{"compound": "gas-phase dissociative ionization e⁻ + CoCl2(OMe2) → CoCl(OMe2) + Cl⁺ + 2 e⁻", "method": "PBE0-D3(BJ)//ωB97X-D3(BJ)", "remark": "not checked against measurements", "reaction threshold energy from thermochemistry at 0 K [eV]": 16.84}
{"compound": "gas-phase negative ion formation via e⁻ + HfF2(OH)2 → HfF(OH)2⁻ + F", "method": "PBE0-D3(BJ)//ωB97X-D3(BJ)", "remark": "not checked against measurements", "reaction threshold energy from thermochemistry at 0 K [eV]": 6.13}
{"compound": "gas-phase negative ion formation via e⁻ + SnH2F2 → SnH2F⁻ + F", "method": "r²SCAN-D4//ωB97X-D3(BJ)", "remark": "not checked against measurements", "reaction threshold energy from thermochemistry at 0 K [eV]": 2.71}
{"compound": "gas-phase dissociative ionization e⁻ + i-C3F7OCH3 → i-C3F7 + OCH3⁺ (rearranged) + 2 e⁻", "system": "parent molecule: heptafluoroisopropyl methyl ether", "method": "PBE0-D3(BJ)//ωB97X-D3(BJ)", "reaction threshold energy from thermochemistry at 0 K [eV]": 10.99}
{"compound": "gas-phase electron-impact dissociative ionization MnCl(CO)5 + e⁻ → CO⁺ + MnCl(CO)4 + 2e⁻", "method": "B2GP-PLYP-D3(BJ)//ωB97X-D3(BJ)", "remark": "not checked against measurements", "reaction threshold energy from thermochemistry at 0 K [eV]": 15.33}
{"compound": "the gas-phase dissociative electron attachment e⁻ + Al(CF3)Cl → AlCl + CF3⁻", "method": "CCSD(T)//ωB97X-D3(BJ)", "remark": "not checked against measurements", "reaction threshold energy from thermochemistry at 0 K [eV]": -0.51}
{"compound": "gas-phase ion-pair formation e⁻ + Hf(NH2)(NMe2) → Hf(NH2)⁺ + NMe2⁻ + e⁻", "method": "PBE0-D3(BJ)//ωB97X-D3(BJ)", "remark": "not checked against measurements", "reaction threshold energy from thermochemistry at 0 K [eV]": 9.70}
{"compound": "the gas-phase dissociative electron attachment e⁻ + Hf(vinyl)Cl3 → Hf(vinyl)Cl2 + Cl⁻", "method": "r²SCAN-D4//ωB97X-D3(BJ)", "remark": "not checked against measurements", "reaction threshold energy from thermochemistry at 0 K [eV]": 1.67}